First-principles data

hybrid DFT (HSE06) gives the (10-10) surface of Sc4IrCu2Zn (space group R-3m) (4.0 Å film) (remark: doubtful: it includes the strain energy of another functional's geometry) a surface energy of 1.55 J/m2. DFT-PBEsol gives a (11-20)-oriented surface of trigonal Mg2HgZnTe4 (magnesium mercury zinc telluride) (space group P3m1) (film thickness 11.2 Å) a surface energy of 0.25 J/m2. LDA+U gives a (100)-oriented surface of orthorhombic Mg2Zn3S5 (magnesium zinc sulfide) (space group Imm2) (film thickness 5.8 Å) (remark: doubtful: it includes the strain energy of another functional's geometry) a surface energy of 0.70 J/m2. PBEsol+SOC gives a (001)-oriented surface of orthorhombic Nb6Mn5Ru intermetallic (space group Immm) (film thickness 6.5 Å) a surface energy of 2.88 J/m2. hybrid DFT (HSE06) gives a (100)-oriented surface of tetragonal Hf4TaN4 (hafnium tantalum nitride) (space group I4/m) (film thickness 14.0 Å) (remark: doubtful: it includes the strain energy of another functional's geometry) a surface energy of 2.30 J/m2. DFT-PBEsol predicts that the (100) surface of FrLiHgSe2 (space group I-4m2) (8.8 Å film) has a surface energy of 0.36 J/m2. DFT (r2SCAN) predicts that the (110) surface of MoPAs (space group C2/m) (11.8 Å film) has a surface energy of 1.29 J/m2. hybrid DFT (HSE06) predicts that a (010)-oriented surface of orthorhombic Y3Au2Zn3 intermetallic (space group Cmcm) (film thickness 10.3 Å) (remark: doubtful: it includes the strain energy of another functional's geometry) has a surface energy of 0.98 J/m2.